Calculated properties

- WSc₂N₄ [Fd3̄m]: HSE computed band gap 1.96 eV
- ScBiO₃ [Pnma]: r²SCAN computed band gap 3.38 eV
- Tl₄Sn₂SiO₁₁P₂ [P2₁]: G0W0 with spin-orbit coupling computed band gap 4.12 eV
- CoPS [Pmn2₁]: DD-r2SCANH computed band gap 0.76 eV; vs lab value: CoPS (pyrite-type derivative, tetragonal): band gap = 0.4 eV (298 K)
- ordered NaI₀.₆Br₀.₄ [Immm]: HSE computed band gap 4.53 eV
- NbSe₂Br₂ [C2/m]: HSE computed band gap 1.49 eV
- Lu₄SeS₄ [I4/m]: r²SCAN computed band gap 0.00 eV
- CsIBr [I4/mmm]: HSE computed band gap 2.83 eV